First-principles data

Within ωB97M-V//ωB97X-D3(BJ), the gas-phase dissociation GeH(OMe)3⁺ → GeH(OMe)2 + OCH3⁺ (rearranged) (remark: not checked against measurements) is found to have an energy of dissociation at 0 K of 1.55 eV.
the gas-phase dissociation CoF2Cl⁺ → CoF2 + Cl⁺ was studied in ωB97M-V//ωB97X-D3(BJ) (remark: not checked against measurements; a ground state's spin is unsure), where its energy of dissociation at 0 K equals 2.96 eV.
F loss from MoF(NH2)⁺ to give Mo(NH2)⁺ in the gas phase was studied in ωB97M-V//ωB97X-D3(BJ) (remark: not checked against measurements), where its energy of dissociation at 0 K equals 4.64 eV.
Within ωB97M-V//ωB97X-D3(BJ), Cl loss from WCl(OH)⁺ to give W(OH)⁺ in the gas phase (remark: not checked against measurements) is found to have an energy of dissociation at 0 K of 4.70 eV.
the gas-phase dissociation PtCp(OH)⁻ (rearranged) → PtCp + OH⁻ was studied in ωB97M-V//ωB97X-D3(BJ) (remark: not checked against measurements), where its energy of dissociation at 0 K equals 3.73 eV.
Within ωB97M-V//ωB97X-D3(BJ), TaS⁻(g) → Ta⁻(g) + S(g) (remark: not checked against measurements; includes a large, rough spin-orbit shift; spin-contaminated; an atom's spin-orbit lowering may be too small) is found to have an energy of dissociation at 0 K of 6.61 eV.
the gas-phase dissociation W(OH)3⁻ → W(OH)2 + OH⁻ was studied in ωB97M-V//ωB97X-D3(BJ) (remark: not checked against measurements; a ground state's spin is unsure), where its energy of dissociation at 0 K equals 3.22 eV.
Within ωB97M-V//ωB97X-D3(BJ), the gas-phase dissociation Si(vinyl)F⁻ → Si(vinyl)⁻ + F (remark: not checked against measurements) is found to have an energy of dissociation at 0 K of 6.00 eV.
the gas-phase dissociation Hf(NMe2)2(NEtMe)⁺ → Hf(NMe2)(NEtMe)⁺ (rearranged) + NMe2 was studied in ωB97M-V//ωB97X-D3(BJ) (remark: not checked against measurements), where its energy of dissociation at 0 K equals 4.11 eV.
Within ωB97M-V//ωB97X-D3(BJ), the gas-phase dissociation i-C3F7OCH3⁺ → CH3OCFCF3 + CF3⁺ (parent molecule: heptafluoroisopropyl methyl ether) (remark: not checked against measurements) is found to have an energy of dissociation at 0 K of 1.88 eV.
Within ωB97M-V//ωB97X-D3(BJ), the breakup of the free negative ion BFCl2⁻ into BFCl and Cl⁻ fragments (remark: not checked against measurements) is found to have an energy of dissociation at 0 K of 1.75 eV.
Within ωB97M-V//ωB97X-D3(BJ), the gas-phase dissociation HfCp2Cl⁺ → HfCp2⁺ + Cl (remark: not checked against measurements) is found to have an energy of dissociation at 0 K of 4.86 eV.